Q: What does the study of a defect (r2SCAN+rVV10, against HSE06's band edges, with one trapped carrier's self-interaction removed) give for a Li dopant on a Hg site in orthorhombic mercury diiodide in Ibam, orthorhombic?
A: The mid-gap defect formation energy in the most favourable chemical-potential limit is 0.62 eV.

Q: What does r²SCAN give for θ-aluminum(III) oxide?
A: The Wulff shape elongation is 1.1, the equilibrium morphology flatness is 1.41, the relative area of the most exposed facet family in the Wulff construction is 47 %, the weighted surface energy of the Wulff shape is 1.05 J m-2, the E_f of a 5 nm nanoparticle is -3.197 eV per atom and the sphericity of the Wulff shape is 0.81.
In the lab, Al2O3 (phase not stated) shows a mean surface energy of 0.905 J/m² (face).

Task: estimate the r²SCAN result for hexagonal NdCuGe in P6₃/mmc, hexagonal.
Answer: heat of formation -0.72 eV per atom

Q: What does r²SCAN give for triclinic Zn₁₃TiO₁₄ in P1, triclinic?
A: The heat of formation is -1.69 eV per atom.